Computed values

compound & symmetry & theory & result \\
\hline
Ca$_{2}$Ga$_{2}$SiO$_{6}$(OH)$_{2}$ & I$\bar{4}$2m, tetragonal & r2SCAN & refractive index for light polarized perpendicular to the c axis 1.697; n (E ∥ c) 1.696 \\
NbSeO$_{5}$ & P1, triclinic & r2SCAN & n for E ∥ (θ = 79° from z, φ = −77° from x) 1.871; n for E ∥ (θ = 65° from z, φ = −172° from x) 2.027; n for E ∥ (θ = 27° from z, φ = 35° from x) 2.220 \\